PBEsol ΔSCF on r²SCAN+rVV10 geometries gives a surface Ni atom (bonded to 6 Si, and to Ti of the adsorbate; 1.3 Å below the adsorbate-free surface's top heavy atom; one of 2 alike) beside reacted TiI4 (split into I2Ti (on Ni and Si), I (on Si) and I (on Ni)) on bare (010) surface of NiSi (space group Pnma, b < a and b < c) (coverage 0.89 per nm²) (remark: its lab check passed, but had no case like this; the thin slab distorts; the surface is metastable, as it has a lower form; other products may be lower) a nickel 2p3/2 core-electron binding energy shift (ΔCEBE) from the same level in the substrate of -0.50 eV.
RPBE ΔSCF on r²SCAN+rVV10 geometries predicts that a surface Ni atom (bonded to H and 9 Ni; level with the adsorbate-free surface's top heavy atom; one of 2 alike) beside the adsorbed product of the step NH3 → NH2* + H* (NH3 dissociates at a bond to H) on bare Ni(111) surface (coverage 1.20 per nm²) (remark: the product may have lower forms; about the mean of a spin-split line) has a nickel 2p3/2 core-electron binding energy shift (ΔCEBE) from the same level in the substrate of -0.21 eV.